Computed values

crystal; space group; system; method; remark; result
KLiTlSb; R3m; -; PBEsol; -; "elastic constant C33 20.26 GPa; elastic constant C44 7.44 GPa; Poisson's ratio (Hill average) 0.285; longitudinal speed of sound in a polycrystal 2.478 km/s; transverse speed of sound in a polycrystal 1.358 km/s; elastic Debye temperature 143.1 K"
Nb₂WReSe₈; Pmm2; -; PBEsol; -; "density of states within about 0.4 eV of the Fermi level 0.526 states/eV per atom; spin polarisation near the Fermi level 1.11 %; largest spin moment on one atom 0.111 μB"
Rh₂InP(100); Pmmn; 5.3 Å film; r2SCAN; -; density of states within about 0.2 eV of the Fermi level 0.536 states/eV per atom
BaTa₄O₆; P4/mmm; Zr atom occupying a Ba lattice site, 1 in 4; r²SCAN+rVV10+SOC; doubtful: a missing or small moment may come from starting with too little spin, or none; density of states within about 0.4 eV of the Fermi level 0.253 states/eV per atom
MgRuO₃; P6₃22; -; r2SCAN; -; "elastic constant C33 492.8 GPa; elastic constant C44 58.52 GPa; highest zone-centre vibration of the computed cell 680.5 cm⁻¹; Poisson's ratio (Hill average) 0.282; longitudinal speed of sound in a polycrystal 6.645 km/s; transverse speed of sound in a polycrystal 3.659 km/s"
BaYF₅; C2/c; -; HSE06; -; "computed widest gap near the Fermi level 9.692 eV; computed gap between filled and empty levels 9.692 eV"
ScAg₈Zn₂; C2/m; -; HSEsol; -; density of states within about 0.4 eV of the Fermi level 0.244 states/eV per atom
Sr₃Al₃Ge₂SbO₁₄; P321; -; HSE06; -; "computed widest gap near the Fermi level 5.469 eV; computed gap between filled and empty levels 5.469 eV"
CdHg2S3; Cc; -; PBEsol; without LO-TO splitting; top optical phonon 290 cm-1
Pb2CdSe3; P-3m1; neutral Se vacancy (next to 6 Pb), 24-atom cell; mTASK; -; "computed widest gap near the Fermi level 0.700 eV; computed gap between filled and empty levels 0.700 eV"
Hf₄S₇Se; Cm; -; MACE-MPA-0+D3(BJ) (machine-learned potential); -; "shear modulus (Hill average) 25.55 GPa; Young's modulus (Hill average) 64.01 GPa; Poisson's ratio (Hill average) 0.253"
Ti4Fe; I4/m; (100) surface, 7.1 Å film; PBEsol; -; work function 3.59 eV
V3Ir4Al8; Pm-3m; neutral V vacancy, 30-atom cell, from the pure elements; PET-OMat-S (machine-learned potential); -; defect formation energy 0.04 eV
VPt4Pd2; C2/m; (110) surface, 10.5 Å film; rev-vdW-DF2; -; computed band gap 0.00 eV
Co₄ZnGa₃(10-10); R-3m; 4.6 Å film; HSE06; -; computed band gap 0.00 eV
Mg₄TeSe₃; Pm-3m; -; HSE06; -; "density 4.393 g/cm³; mean distance to the nearest neighbour 2.794 Å; lattice constant a 5.588 Å; mean distance from Se to its 6 nearest neighbours 2.794 Å; mean distance from Te to its 6 nearest neighbours 2.794 Å"